DFT results

free-standing 4-cation-layer film of hexagonal P-3m1 La2O3 with (0001) faces, hkl for a 3.9 × 3.9 × 6.1 Å cell, 2×2 in-plane cell, +5 HF per face per 53 Å² by r2SCAN+rVV10 (remark: not checked against measurements; the film left that phase as it relaxed, and what it became depends on the search; the phase may yet survive in DFT; sensitive to the arrangement of H; the k-mesh can miss a band edge) => mean IE of the two faces 5.63 eV, electron affinity averaged over both surfaces 1.17 eV, calculated E_gap (counting any surface states) 4.46 eV
M-phase (P21/c) ZrO2 (010) film with 5 layers of metal ions and vacuum on both sides, unpassivated by HSE06 on r2SCAN+rVV10 geometries (remark: not checked against measurements; the k-mesh can miss a band edge) => mean IE of the two faces 8.78 eV, electron affinity averaged over both surfaces 4.12 eV
unsupported GaN(110) film (NaCl structure, Fm-3m, 10 cation layers), cell: 2×2, cell area: 50 Å², H2O uptake: 5 per face per cell by one-shot HSE06 on r2SCAN+rVV10 orbitals and geometries (remark: not checked against measurements; sensitive to the arrangement of H; the k-mesh can miss a band edge) => mean IE of the two faces 4.08 eV, electron affinity averaged over both surfaces 1.47 eV, calculated E_gap (counting any surface states) 2.61 eV
isolated slab with 6 metal-atom layers built from bulk P42/nmc Hf0.5Zr0.5O2 in the (101) orientation, indices on a 3.6×3.6×5.2 Å cell, alternating Hf and Zr planes, no adsorbates, 2 Dy substituting Hf plus 1 O vacancy per 45 Å² supercell, dopants in the mid-film layers by one-shot HSE06 on r2SCAN+rVV10 orbitals and geometries (remark: not checked against measurements; the doped film is only metastable; the k-mesh can miss a band edge; 4f levels left out) => E_vac − E_VBM at the surface with the higher E_vac 7.89 eV, ionization energy of the surface with the lower vacuum level 7.42 eV, electron affinity referenced to the higher of the slab's two vacuum levels 2.54 eV, electron affinity (EA) on the lower-vacuum-level side 2.07 eV, calculated E_gap (counting any surface states) 5.35 eV
M-phase (P21/c) HfO2 (111) film with 6 layers of metal ions and vacuum on both sides, unpassivated, 1 Al on Hf sites plus 1 interstitial H per 49 Å² surface cell, dopants in the subsurface cation layer by one-shot HSE06 on r2SCAN+rVV10 orbitals and geometries (remark: not checked against measurements; the k-mesh can miss a band edge) => dopant-side surface ionization potential 7.91 eV, E_vac − E_VBM at the far surface 7.93 eV, electron affinity Eea of the film face nearer the dopant atoms 2.09 eV, electron affinity χ on the far side of the film 2.10 eV, calculated E_gap (counting any surface states) 5.83 eV
vacuum-separated Hf0.5Zr0.5O2 (111) slab containing 10 cation planes and constructed from the non-centrosymmetric orthorhombic structure (space group Pca2_1), polar axis [001], Hf planes alternating with Zr planes, adsorbed F⁻ (positive face) and F on O sites (negative face), each at a coverage of 1 per 45 Å² by r2SCAN+rVV10 (remark: the same calculation in HSE06 missed its lab check; the k-mesh can miss a band edge) => IP (bulk VBM, P⁺ surface) 7.81 eV, E_vac − E_VBM(bulk) at the negative polar surface 6.98 eV
isolated TiO2(100) slab of 6 cation planes built from the α-PbO2-like Pbcn phase, hkl in the 4.5 × 5.5 × 4.9 Å cell setting, 1 HF/27 Å² adsorbed on each face by one-shot HSE06 on r2SCAN+rVV10 orbitals and geometries (remark: not checked against measurements; sensitive to the arrangement of H; the k-mesh can miss a band edge) => mean IE of the two faces 8.98 eV
(0001) slab in vacuum with 6 cation layers cleaved from bulk wurtzite AlN (space group P6_3mc), 2×2 cell, with 1 × (F⁻ added on the positive face and H⁺ added on the negative face) per 33 Å² cell, faces named by its polarization as cut by r2SCAN+rVV10 (remark: not checked against measurements; the film left that phase as it relaxed, and what it became depends on the search; sensitive to the arrangement of H; the k-mesh can miss a band edge) => ionization potential E_vac − E_VBM at the positively polarized surface 7.76 eV, IE of the P⁻ face 3.94 eV, E_vac − E_CBM at the positive polar face 5.14 eV, electron affinity of the negative polar surface 1.32 eV, calculated E_gap (counting any surface states) 2.62 eV
M-phase (P21/c) ZrO2 (111) film with 6 layers of metal ions and vacuum on both sides, clean surfaces, 1 substitutional Ge for Zr in a 49 Å² lateral cell, dopants at the film centre by r2SCAN+rVV10 (remark: not checked against measurements; the k-mesh can miss a band edge) => E_vac − E_VBM at the surface with the higher E_vac 7.10 eV, ionization energy of the surface with the lower vacuum level 6.90 eV, electron affinity referenced to the higher of the slab's two vacuum levels 3.18 eV, electron affinity (EA) on the lower-vacuum-level side 2.97 eV, calculated E_gap (counting any surface states) 3.92 eV
isolated slab with 6 metal-atom layers built from bulk P42/nmc HfO2 in the (110) orientation, hkl in the 3.6 × 3.6 × 5.2 Å cell setting, 2 NH3/26 Å² adsorbed on each face by r2SCAN+rVV10 (remark: not checked against measurements; it may have no barrier to the lower form; sensitive to the arrangement of H; only metastable; the k-mesh can miss a band edge) => mean IE of the two faces 4.87 eV, electron affinity averaged over both surfaces 0.75 eV, calculated E_gap (counting any surface states) 4.11 eV
a free-standing (110) film of 6 cation layers cut from rutile (P42/mnm) TiO2, 2×1 cell, bare, doped with 2 Dy for Ti and 1 O vacancy per 38 Å² cell, dopants in the outermost cation layer by r2SCAN+rVV10 (remark: not checked against measurements; includes a lasting rearrangement of the host; the k-mesh can miss a band edge; 4f levels left out) => dopant-side surface ionization potential 7.08 eV, E_vac − E_VBM at the far surface 7.58 eV, electron affinity Eea of the film face nearer the dopant atoms 4.81 eV, electron affinity χ on the far side of the film 5.32 eV, calculated E_gap (counting any surface states) 2.27 eV
vacuum-separated Hf0.5Zr0.5O2 (111) slab containing 6 cation planes and constructed from the non-centrosymmetric orthorhombic structure (space group Pca2_1), polar axis c, Hf and Zr in alternate planes, with 1 × (OH⁻ added on the positive face and H⁺ added on the negative face), doped with 1 Si for Hf per 45 Å² cell, dopants in the middle layers by one-shot HSE06 on r2SCAN+rVV10 orbitals and geometries (remark: not checked against measurements; sensitive to the arrangement of H; the k-mesh can miss a band edge) => ionization potential E_vac − E_VBM at the positively polarized surface 7.36 eV, IE of the P⁻ face 6.40 eV, E_vac − E_CBM at the positive polar face 2.32 eV, electron affinity of the negative polar surface 1.35 eV, calculated E_gap (counting any surface states) 5.05 eV
isolated slab with 6 metal-atom layers built from bulk P42/nmc ZrO2 in the (101) orientation, indices referred to a 3.6 × 3.6 × 5.2 Å cell, clean surfaces, 1 Mg substituting for Zr and 1 O vacancy per 45 Å² surface cell, dopants in the top cation layer by one-shot HSE06 on r2SCAN+rVV10 orbitals and geometries (remark: not checked against measurements; the k-mesh can miss a band edge) => dopant-side surface ionization potential 7.26 eV, E_vac − E_VBM at the far surface 7.48 eV, electron affinity Eea of the film face nearer the dopant atoms 2.18 eV, electron affinity χ on the far side of the film 2.40 eV, calculated E_gap (counting any surface states) 5.08 eV
vacuum-separated ZrO2 (100) slab containing 6 cation planes and constructed from the non-centrosymmetric orthorhombic structure (space group Pca2_1), P ∥ c, bare 1×2 slab cell, 1 Nb-for-Zr and 1 N-for-O substitutions per 51 Å², dopants in the top cation layer by r2SCAN+rVV10 (remark: not checked against measurements; the k-mesh can miss a band edge) => dopant-side surface ionization potential 7.33 eV, E_vac − E_VBM at the far surface 7.54 eV, electron affinity Eea of the film face nearer the dopant atoms 3.79 eV, electron affinity χ on the far side of the film 4.00 eV, calculated E_gap (counting any surface states) 3.54 eV
M-phase (P21/c) Hf0.5Zr0.5O2 (001) film with 6 layers of metal ions and vacuum on both sides, 2×1 lateral cell, Hf and Zr alternating plane by plane, bare surfaces, 1 Sr on Hf sites and 1 O vacancy per 53 Å² cell, dopants in the second cation layer in from the face with the lower vacuum level before doping by r2SCAN+rVV10 (remark: not checked against measurements; includes a lasting rearrangement of the host; the k-mesh can miss a band edge) => ionization potential, face with the higher vacuum level before doping 8.11 eV, IP at the lower-vacuum-level face (pre-doping) 7.19 eV, EA at the face with the higher vacuum level prior to doping 3.78 eV, χ, face with the lower vacuum level pre-doping 2.86 eV, calculated E_gap (counting any surface states) 4.32 eV
M-phase (P21/c) Hf0.5Zr0.5O2 (111) film with 6 layers of metal ions and vacuum on both sides, alternating Hf/Zr cation planes, unpassivated, 2 La_Hf + 1 V_O per 49 Å² surface cell, dopants in the subsurface (second) cation layer by r2SCAN+rVV10 (remark: not checked against measurements; the k-mesh can miss a band edge) => dopant-side surface ionization potential 6.43 eV, E_vac − E_VBM at the far surface 7.17 eV, electron affinity Eea of the film face nearer the dopant atoms 2.47 eV, electron affinity χ on the far side of the film 3.21 eV, calculated E_gap (counting any surface states) 3.96 eV
unsupported ultrathin film of rutile-phase TiO2 (P42/mnm) consisting of 6 cation planes parallel to (110), 2×1 cell, bare, 2 Y and 1 V_O per 38 Å² cell with Y substituted for Ti, dopants in the outermost cation layer by r2SCAN+rVV10 (remark: not checked against measurements; includes a lasting rearrangement of the host; the k-mesh can miss a band edge) => dopant-side surface ionization potential 7.00 eV, E_vac − E_VBM at the far surface 7.58 eV, electron affinity Eea of the film face nearer the dopant atoms 4.73 eV, electron affinity χ on the far side of the film 5.32 eV, calculated E_gap (counting any surface states) 2.27 eV
vacuum-separated ZrO2 (001) slab containing 6 cation planes and constructed from the non-centrosymmetric orthorhombic structure (space group Pca2_1), polar axis ∥ c, per 1×2 cell of 53 Å²: 2 OH⁻ on the positive face, 2 H⁺ on the negative face, 2 Gd-for-Zr substitutions, 1 O vacancy, with Gd in the surface cation layer at the negative end of the polarization by one-shot HSE06 on r2SCAN+rVV10 orbitals and geometries (remark: not checked against measurements; includes a lasting rearrangement of the host; sensitive to the arrangement of H; the k-mesh can miss a band edge; 4f levels left out) => ionization potential E_vac − E_VBM at the positively polarized surface 7.41 eV, IE of the P⁻ face 7.32 eV, E_vac − E_CBM at the positive polar face 2.21 eV, electron affinity of the negative polar surface 2.11 eV, calculated E_gap (counting any surface states) 5.20 eV
M-phase (P21/c) ZrO2 (-111) film with 6 layers of metal ions and vacuum on both sides, Lu-doped in the top cation layer, 2 Lu on Zr sites and 1 oxygen vacancy per 44 Å², unpassivated by r2SCAN+rVV10 (remark: not checked against measurements; the k-mesh can miss a band edge; 4f levels left out) => dopant-side surface ionization potential 6.07 eV, E_vac − E_VBM at the far surface 6.85 eV, electron affinity Eea of the film face nearer the dopant atoms 2.16 eV, electron affinity χ on the far side of the film 2.94 eV, calculated E_gap (counting any surface states) 3.91 eV
free-standing β-Ga2O3 (100) slab (C2/m phase) with 6 cation layers, indices on the 12.2×3.0×5.8 Å cell, (2×1) cell, no passivation, 2 Zn_Ga and 1 V_O per 35 Å² supercell, dopants at mid-slab by one-shot HSE06 on r2SCAN+rVV10 orbitals and geometries (remark: not checked against measurements; the k-mesh can miss a band edge) => E_vac − E_VBM at the surface with the higher E_vac 8.17 eV, ionization energy of the surface with the lower vacuum level 8.06 eV, electron affinity referenced to the higher of the slab's two vacuum levels 4.39 eV, electron affinity (EA) on the lower-vacuum-level side 4.28 eV, calculated E_gap (counting any surface states) 3.78 eV
vacuum-separated Hf0.5Zr0.5O2 (111) slab containing 6 cation planes and constructed from the non-centrosymmetric orthorhombic structure (space group Pca2_1), polar axis c, Hf and Zr in alternate planes, with 1 × (OH⁻ added on the positive face and H⁺ added on the negative face), doped with 2 Gd for Hf and 1 O vacancy per 45 Å² cell, dopants in the outermost cation layer at the polarization's positive face by r2SCAN+rVV10 (remark: not checked against measurements; includes a lasting rearrangement of the host; sensitive to the arrangement of H; the k-mesh can miss a band edge; 4f levels left out) => ionization potential E_vac − E_VBM at the positively polarized surface 6.02 eV, IE of the P⁻ face 6.28 eV, E_vac − E_CBM at the positive polar face 1.62 eV, electron affinity of the negative polar surface 1.88 eV, calculated E_gap (counting any surface states) 4.40 eV
isolated slab with 6 metal-atom layers built from bulk P42/nmc ZrO2 in the (101) orientation, indices on the 3.6×3.6×5.2 Å cell, (1×2) cell, no passivation, 2 La_Zr and 1 V_O per 91 Å² supercell, dopants at mid-slab by r2SCAN+rVV10 (remark: not checked against measurements; the doped film is only metastable; the k-mesh can miss a band edge) => E_vac − E_VBM at the surface with the higher E_vac 7.27 eV, ionization energy of the surface with the lower vacuum level 7.16 eV, electron affinity referenced to the higher of the slab's two vacuum levels 2.88 eV, electron affinity (EA) on the lower-vacuum-level side 2.77 eV, calculated E_gap (counting any surface states) 4.39 eV
isolated GeO2(100) slab of 12 cation planes built from the α-PbO2-like Pbcn phase, indexing cell: 4.3 × 5.3 × 4.8 Å, adsorbates: none by one-shot HSE06 on r2SCAN+rVV10 orbitals and geometries (remark: this method missed its lab check; the k-mesh can miss a band edge) => ionisation energy from the bulk band edge (mean of both faces) 10.09 eV
unsupported ultrathin film of rutile-phase TiO2 (P42/mnm) consisting of 6 cation planes parallel to (110), bare 2×1 supercell of 38 Å² with 1 Ge substituting for Ti, dopants in the surface cation layer by r2SCAN+rVV10 (remark: not checked against measurements; the k-mesh can miss a band edge) => dopant-side surface ionization potential 7.64 eV, E_vac − E_VBM at the far surface 7.62 eV, electron affinity Eea of the film face nearer the dopant atoms 5.57 eV, electron affinity χ on the far side of the film 5.55 eV, calculated E_gap (counting any surface states) 2.07 eV